Calculated properties

Calculations on NbAlN2 (space group P-3m1) with LDA yield a density of electronic states g(E) within roughly 0.2 eV on either side of the Fermi level of 0.278 states/eV per atom.